Calculated properties

rutile TiO2 in P42/mnm, +1% uniaxial strain along [100]; LDA; calculated smallest direct gap: 1.849 eV [measured: unstrained TiO2 (rutile, P42/mnm): smallest direct gap 3.2 eV]
HfZrO₄ in I4₁/a, No. 88; PBE0@PBE; calculated band gap: 6.99 eV
SbSn₂ in P2, No. 3; PBEsol; density: 7.279 g/cm³; mean distance to the nearest neighbour: 3.044 Å; lattice constant a: 3.145 Å; lattice constant b: 25.23 Å; lattice constant c: 4.408 Å; β of the conventional cell: 110.5 °
MnP-type NiSi, uniaxial [010] strain of -1%; PBE; density of states within about 0.2 eV of the Fermi level: 0.261 states/eV per atom; energy relative to the unstrained cell: 0.349 meV/atom; uniaxial stress, positive in tension: -0.937 GPa
K5NBr2 in P4/mmm, on the lattice of K5NI2; PBE (remark: doubtful); density of states within about 0.2 eV of the Fermi level: 0.251 states/eV per atom
tetragonal ZrO₂, (001)-plane biaxial strain: -2.4%; CHGNet 0.3.0 (machine-learned potential); energy relative to the unstrained cell: 17.60 meV/atom; mean in-plane stress, positive in tension: -10.45 GPa
KYPdO3 in Imm2; HSE06; calculated smallest direct gap: 2.669 eV
PbWSe4 in P2/m; rev-vdW-DF2; density: 7.949 g/cm³; mean distance to the nearest neighbour: 2.596 Å; lattice constant a: 5.736 Å; lattice constant b: 3.525 Å; lattice constant c: 7.341 Å; β of the conventional cell: 95.85 °
Ru2Co in P-3m1; SevenNet-l3i5 (machine-learned potential); volume: 13.3 Å³ per atom
Sb2SeTe2, sheet, +0.5% biaxial strain in its plane; PBE (remark: doubtful); ionization potential: 5.03 eV
AlTaSe₄ in P2/m, No. 10; PBE; calculated band gap: 0.00 eV
ZnHgSeTe in R3m, No. 160; r2SCAN (remark: without LO-TO splitting); highest zone-center phonon frequency: 174 cm⁻¹
In₃As₂Sb in Cm, No. 8, Cm-type order, 50% pairs of dissimilar atoms; PBEsol; energy relative to the Cm order with 44% unlike pairs: -4.066 meV/atom
Ti₂HgO₂ in P4mm, No. 99; r2SCAN (remark: doubtful: it relaxed to a cell whose proportions differ from the given one's by over 8%); formation energy: -1.73 eV per atom
Mg₂ZrO₄ in Imma, No. 74, uniaxial [010] strain of +2%; MACE-MPA-0 (machine-learned potential); volume: 12.3 Å³ per atom
Hf2GeSiO8 in Pm; PBEsol; hole mass (harmonic mean over directions): 1.745 m_e